DFT results

Calculations on brookite (TiO2) ([010]–[001] shear strain: +2.25%) with r2SCAN yield a hole mass (harmonic mean over directions) of 1.520 m_e, an energy relative to the unstrained cell of 1.678 meV/atom and a shear stress of 2.201 GPa. Measurements on unstrained TiO2 (anatase, I41/amd) find a hole mass of 0.8 m_e. With AK13, we obtain for MgCs2SiTeSe3 (Cm) an onset of strong absorption (10 per μm) of 3.930 eV, a reflectance at 589 nm of 12.77 %, a refractive index at 589 nm of 2.112, an extinction coefficient at 589 nm of 0.000, a refractive index at 193 nm of 2.632 and an extinction coefficient at 193 nm of 1.341. With r2SCAN, we obtain for Ni5GaP (P4/mmm) (+1.6% equibiaxial strain in (100), other strain components zero) a density of states within about 0.2 eV of the Fermi level of 0.180 states/eV per atom, an energy relative to the unstrained cell of 7.975 meV/atom and a mean in-plane stress, positive in tension of 6.784 GPa. With SevenNet-0 (machine-learned potential), we obtain for Sr4PbSeI2 (P2/m) (remark: doubtful: it relaxed to a cell whose proportions differ from the given one's by over 8%; without LO-TO splitting) a top optical phonon of 116 cm-1. Calculations on C2H4P4 (Cc) (pressure: 3 GPa) with HSE06+D3 yield a longest distance from P to its first shell of neighbours of 2.111 Å and a change in volume of -24.29 %. Calculations on TiMoCu4Ag2 (P-4m2) with SevenNet-0 (machine-learned potential) yield a bulk modulus of 122 GPa. Calculations on SrRhAg2F8 (I-4m2) (pressure: 8 GPa) with PBEsol yield a density of states within about 0.4 eV of the Fermi level of 0.406 states/eV per atom, a spin polarisation near the Fermi level of 66.92 % and a largest spin moment on one atom of 0.771 μB. With rev-vdW-DF2, we obtain for Ti3Pd5 (P4/mmm) a volume of 15.4 Å³/atom. With HSE06, we obtain for V8N (P42/mnm) an energy of formation of -0.41 eV/atom. Calculations on Sr4Sn3O10 (I4/mmm) with HSE06 yield an energy of formation of -2.36 eV/atom. Calculations on AlGaSSe2 (P1) with SG4 yield a volume of 26.9 Å³/atom. Calculations on Cs3SF (Pm-3m) with SevenNet-l3i5 (machine-learned potential) yield a longitudinal speed of sound in a polycrystal of 2.578 km/s, a transverse speed of sound in a polycrystal of 1.355 km/s and an elastic Debye temperature of 135.3 K. Calculations on W2CrSe4Te2 (P3m1) (pressure: 6 GPa) with GW (G0W0@r2SCAN) yield a calculated band gap of 0.71 eV. Calculations on Sr3Hg2P4 (C2/m) with PET-MAD-S 1.6 (machine-learned potential) yield a bulk modulus of 50 GPa. Calculations on SnPtS4 (P3m1) with LDA yield a hole mass (harmonic mean over directions) of 1.050 m_e. Calculations on CS2 (Cmce) with HSE06+D3 yield a calculated smallest direct gap of 4.263 eV.